When Sn2SrCaNb4O12 (space group I4/mmm) is calculated with MACE-MPA-0 (machine-learned potential), the formation energy is -2.4 eV/atom.

When Li3CrAl2O6 (space group P21/c) is calculated with PBE+U, the formation energy is -2.7 eV/atom.

We ran PBE on AgLi2N (space group P4/mmm) (remark: doubtful: it includes the strain energy of another functional's geometry) and found that its formation energy is -0.1 eV/atom.

We ran PBEsol on Hf2TiNb4N7 (space group Imm2) and found that its formation energy is -1.5 eV/atom.